Simulation summary

[r2SCAN] the Si-rich antiphase boundary on (0 0 1) with displacement vector 1/3[0 0 1] in C11b WSi2: site-to-nucleus distance of the largest interstitial site = 1.76 Å
[PBEsol on HSE06 geometries] rutile SnO2, cobalt dopant on a tin site (Co_Sn), charge +1, spin 1, about C2v symmetry, nucleus: O with 1 Co at 1.91 Å and 2 Sn at 2.09 to 2.11 Å, 1.91 Å from the atom with the most spin, mean of 4 alike (remark: the ground state is unsure; another electronic state than HSE06's; not a gapped ground state in this method): ¹⁷O isotropic hyperfine coupling constant = -2.85 MHz, ¹⁷O anisotropic hfi parameter (A∥ − a)/2 = -8.15 MHz, quadrupolar coupling constant χ of oxygen-17 = 6.52 MHz, Voronoi spin population of the atom = 0.079 electrons
[r2SCAN] Zr (space group P63/mmc), interstitial Zn: local magnetic moment on Zn = 0 Bohr magnetons, relaxation volume = 18.6 Å^3, d_min(Zn-Zr) = 2.52 Å
[r2SCAN+rVV10] clean (001)-oriented monoclinic HfO2 surface, F atom (bonded to 2 Hf of the surface; F-surface Hf 2.06 to 2.16 Å) of reacted ClF3 (split into ClF (on O) and 2 × F (on Hf)), surface coverage 0.95 nm⁻² (remark: the surface is metastable, as it has a lower form; other products may be lower): height above the topmost non-hydrogen atom of the adsorbate-free surface = 0.4 Å
[r2SCAN] amorphous InGaO_x (In/Ga = 3/1), In atom (bonded to 5 O; 3.26 Å from the defect) at an O vacancy (charge 0; the missing O was bonded to 4 In; nearest metals In at 1.7 Å, In at 2.2 Å, In at 2.4 Å, In at 2.8 Å and In at 3.3 Å) (remark: not checked against measurements; a learned potential made the glass; it may ionize in a larger cell; with the core hole its sign may differ): ΔEB(In 1s, initial state) with respect to the pristine-film In average = -0.23 eV, initial-state contribution to the In 1s binding energy shift, referenced to the same atom with no defect present = 0.03 eV
[HSE06 on r2SCAN+rVV10 geometries] layered hexagonal (held flat) GaN with Mg on 16.7% of the cation sites and Si on 16.7% of the cation sites, clamped to the wurtzite phase's (0001) plane at +2% biaxial strain, one quasi-random Ga32Mg8Si8N48 cell (remark: this method missed its lab check): calculated bandgap energy (counting any defect levels) = 2.9 eV
[rev-vdW-DF2] sublimation 1/2 Y2(OtBu)2(C5H5)4(s) → YC14H19O(g), molecular crystal, P21/c symmetry, primitive-cell Z = 2, hypothetical structure with the Er analogue as template (remark: this method missed its lab check on differences between like compounds; this functional's sublimation energies depend on the pseudopotentials): sublimation energy excluding zero-point and thermal contributions = 182.2 kJ/mol, enthalpy change on sublimation at 298 K = 173.2 kJ/mol
[RPBE on r2SCAN+rVV10 geometries] a shorted capacitor of polar (Pca21) ZrO2 (001) between Cr(110) electrodes, 8 cation planes thick, bcc Cr strained to fit the film, abrupt single-domain model, polarization counted from cubic fluorite (remark: not checked against measurements): through-thickness electric field in the film (positive along P, negative against it) = -0.8 MV/cm
[r2SCAN] trivalent carbon defect bonded to three silicon atoms near the interface of SiO2 on the polar faces of 4H-SiC, 0.8 Å into the 4H-SiC from interface 2, the C face, (000-1), of 4H-SiC against SiO2, total charge 0, reaction: C-H + HCl → C-Cl + H2 (remark: one path at one site in one model; an end point may not be fully relaxed; the reactants have a lower arrangement; not checked against measurements): energy barrier from the initial state to the transition state = 5.87 eV
[r2SCAN + T-matrix and Boltzmann transport] wurtzite GaN, cobalt dopant on a gallium site (Co_Ga), +2 charge state, 1 × 10²⁰ defects per cm³, excluding scattering by free carriers, isotropic average (remark: this method missed its lab check on dopants that give free carriers; the defect's scattering is probably a little low; the change in the bonds probably reaches beyond the atoms calculated): kL (T = 200 K) = 265 W/m·K, kL (T = 400 K) = 118 W/m·K, kL (T = 600 K) = 78.6 W/m·K
[r2SCAN on HSE06 geometries] h-BN, hydrogen–magnesium defect pair (H_i–Mg_B), charge state +1, total spin S = 1/2, near-C1 symmetry, experimental lattice constants: total spin population on the B atoms = 0.01 electrons, total spin population on the H atoms = 0.01 electrons, total spin population on the Mg atoms = 0.00 electrons, total spin population on the N atoms = 0.98 electrons
[ωB97M-V/C-PCM//B3LYP-D4] aqueous oxidation of the Si-H bond of Si-H at a corner of a ten-atom cage cut from silicon and capped with H, as on a (111) face (a cluster model of silicon) by ClO⁻, 3 extra explicit H2O, [etchant] = 1 M, multistep oxidation pathway (remark: this method missed its lab check; only the oxidant's O transfer was searched, and its Cl transfer may be much faster): ΔG‡(25 °C, largest rise from reactants or any earlier minimum) = 93.2 kJ/mol, decadic logarithm of the Eyring–Polanyi rate per bond in s⁻¹ at 25 °C with etchant at 1 mol dm⁻³ = -3.5
[r2SCAN] amorphous InGaO_x (In/Ga = 1/5), 60 Ga atoms, defect-free, melt-quenched sample 7 (remark: such values missed their lab check; a learned potential made the glass): mean absolute ⁷¹Ga quadrupolar coupling constant C_Q over all sites = 16.9 MHz, mean abs(C_Q) of ⁷¹Ga (26 sites, Ga–O CN = 4) = 18.1 MHz, mean abs(C_Q) of ⁷¹Ga (29 sites, Ga–O CN = 5) = 16.2 MHz, mean abs(C_Q) of ⁷¹Ga (5 sites, Ga–O CN = 6) = 14.6 MHz
[r2SCAN] Zn on Ta's site in amorphous Ni50Ta50, mean over sites (remark: a learned potential made the glass): QTAIM charge of Zn = -0.21 e, VB(Zn) = 13.4 Å^3, Zn magnetic moment = 0 Bohr magnetons, shortest interatomic distance from Zn = 2.41 Å
[r2SCAN] amorphous InZnO_x (In/Zn = 2/1), O atom (neighbours Zn at 1.99 Å (which has 4 O), In at 2.09 Å (4 O), In at 2.18 Å (5 O), In at 2.30 Å (5 O); 2.65 Å from the defect) at an O vacancy holding one H (charge +1; as H on metal; the missing O was bonded to 4 In; nearest metals In at 1.9 Å, In at 2.4 Å, In at 2.4 Å, In at 2.8 Å and Zn at 3.5 Å) (remark: not checked against measurements; a learned potential made the glass; without the cell's charged background, about 0.2 eV higher per unit of positive charge; with the core hole its sign may differ): ΔEB(O 1s, initial state) with respect to the pristine-film O average = 0.20 eV, initial-state contribution to the O 1s binding energy shift, referenced to the same atom with no defect present = 0.45 eV
[r2SCAN ΔSCF on HSE06 geometries] SiO2 on GaN(1-100), Ga atom (bonded to 3 N at 1.91 to 1.95 Å; 1.9 Å from the defect's centre; 3.5 Å into the GaN from the interface) at an N vacancy (charge +1; 4.4 Å into the GaN from the interface) in a stack (remark: atoms' shifts narrowly missed their lab check; one small model of the interface): ΔBE(Ga 2p) vs. the interior average of defect-free GaN = 0.58 eV
[HSE06-D3(BJ)//r2SCAN+rVV10] (101)-oriented alpha-cristobalite SiO2 with a silanol number of 4.9 OH/nm2 (all single silanols), reaction O-H* + WCl6 → O-WCl5* + HCl (first ligand exchange), calculated in a cell of 1.63 square nanometers: calculated thin-slab Eg including surface states prior to reaction = 7.75 eV, pre-reaction HOMO level of the slab relative to E_vac = -9.19 eV, slab LUMO energy relative to vacuum before the reaction step = -1.44 eV, calculated thin-slab band gap including surface states after the reaction and removal of any gaseous product = 3.15 eV, ε_HOMO of the product slab relative to the vacuum level after removal of any volatile product = -8.95 eV, lowest unoccupied energy level of the product slab with respect to vacuum, without any gaseous by-product = -5.80 eV
[r2SCAN] Zn-doped Σ7 (321)[-111] symmetric tilt grain boundary in fcc Rh, optimal segregation site, A = 0.81 nm² per solute atom: r_min(Zn–Rh) measured from the solute = 2.47 Å, Bader charge on the Zn solute atom = 0.42 e, zinc solute atomic volume from Voronoi analysis = 13.9 Å^3
[r2SCAN ΔSCF on r2SCAN+rVV10 geometries] (2×2)-O_hcp/Ru(0001) at θ_O = 0.25, W atom (in F5W; bonded to 5 F, and to O of the surface) of the adsorbed product of the step WF6 → WF5* + F*, surface coverage 0.99 nm⁻² (remark: its lab check passed, but had no case like this; its calibration, in a metal, may not carry over; the product may have lower forms; less sure for a transition metal in a compound): W 4f7/2 binding energy (referenced to the Fermi level, calibrated to one measured line) = 34.56 eV
[TASK] an O vacancy with added 2 H near the interface of amorphous HfO2 on amorphous Al2O3, 0.1 Å into the amorphous Al2O3 from interface 1 (remark: one site in one model; the passivant doesn't stay bonded at the defect; the defect moves or rebonds away from this site; a nearby site is lower; a lower state of another sort isn't counted; its depth differs with its charge; the same calculation in HSE06 missed its lab check): +4/+2 CTL referenced to the VBM of amorphous HfO2 = 2.75 eV
[r2SCAN+rVV10] free-standing (01-11) La2O3 slab (hexagonal, P-3m1) comprising 6 cation layers, Miller indices referred to a 3.9 × 3.9 × 6.1 Å cell, 2×1 surface cell, 3 NH3 adsorbed per 55 Å² cell on each surface (remark: not checked against measurements; some molecules are loosely bound and turn easily; sensitive to the arrangement of H; the k-mesh can miss a band edge): IP (average of both sides) = 4.23 eV, average electron affinity (EA) of the top and bottom surfaces = 0.71 eV, calculated bandgap energy (counting any surface states) = 3.5 eV
[r2SCAN] cubic BAs (space group F-43m, no. 216), shear plane (111), shear direction [11-2], isotropic tension held at 2 GPa, remaining stresses relaxed, with the hydrostatically expanded crystal as the stress and strain reference (remark: on a k-mesh that may miss the band edges): calculated Eg at 0% strain in shear = 1.38 eV, calculated Eg at 1.4% strain in shear = 1.21 eV, calculated Eg at 3.5% strain in shear = 0.94 eV, calculated Eg at 7% strain in shear = 0.48 eV, calculated Eg at 10.5% strain in shear = 0.00 eV, calculated Eg at 14% strain in shear = 0.00 eV
[HSE06] cubic InP (space group F-43m, no. 216), platinum dopant on an indium site (Pt_In), charge +1, spin 1, about Cs symmetry, nucleus: In with 4 P at 2.55 to 2.60 Å, 4.15 Å from the atom with the most spin, mean of 2 alike (remark: the ground state is unsure; the isotropic part lacks core polarization): isotropic part of the ¹¹⁵In hyperfine interaction = 18.7 MHz, anisotropic ¹¹⁵In hyperfine interaction constant b (A∥ = a + 2b) = 4.87 MHz
[PBE0-D3(BJ)/SMD//B3LYP-D4 with 12 explicit outer waters] reaction [Zn(C2H3N3)2(H2O)4]²⁺ ⇌ [Zn(C2H2N3)(C2H3N3)(H2O)4]⁺ + H⁺ in aqueous solution, ligand, in any protonation state: 1,2,4-triazole (remark: the same calculation in ωB97M-V/SMD missed its lab check; the method's mean absolute error on like measurements is 2.2 log units): ionisation constant pKa at 25 °C = 3.9